First-principles data

PW91 predicts that a (001) film of CuAuSn (approximately 13 Å in thickness, {001}-oriented with respect to the parent tetragonal axes) has a calculated band gap Eg of 0.0 eV.

hybrid DFT (HSE06) predicts that wurtzite SnC (P6_3mc) has a calculated band gap Eg of 1.9 eV.

HSE06@PBE gives ordered In0.75Ga0.25S (Cm) a calculated band gap Eg of 1.5 eV.

DFT (LDA) gives the (001) surface of Cu3Al2 (C2/m) (15.5 Å film) a calculated band gap Eg of 0.0 eV. In the lab, bulk Cu3Al2 (δ) shows a band gap of 0 eV (metallic, no gap).

DFT (r2SCAN) gives AgCuAl2 (R3m) a calculated band gap Eg of 0.0 eV.

DFT (LDA) predicts that a sheet of PbSe (Cmcm) (2-layer slab) has a calculated band gap Eg of 1.0 eV. When bulk PbSe (NaCl type, Fm-3m) is measured, the band gap is 0.26 eV (at L).

DFT (PBE) gives Cd3WN4 (Pmn21) a calculated band gap Eg of 1.2 eV.

hybrid DFT (HSE06) predicts that AlGa3N4 (Pm-3m) has a calculated band gap Eg of 2.2 eV. In experiments on Al0.25Ga0.75N (alloy), the optical gap is 4.2 eV (film, nanostructure, 10 K, approximate absorption edge, waveguide layer in GaN quantum dot heterostructure, photoluminescence excitation).

DFT (PBEsol) gives a (110) film of MnCoAl2 (thickness of about 8 Å, with substitution of the outermost Al by Sn) a calculated band gap Eg of 0.0 eV.

HSE06@PBE gives a sheet of BeCl2 (P-3m1) (1L) a calculated band gap Eg of 7.3 eV.

HSE06@PBE predicts that ordered Mg0.5Zn0.5GeO3 (R3) has a calculated band gap Eg of 4.5 eV.

DFT (PBEsol) predicts that the (100) surface of VTaO4 (I-4m2) (3.9 Å thin film) (remark: doubtful: the gap is so narrow that the bands may be crossed or inverted) has a calculated band gap Eg of 0.0 eV.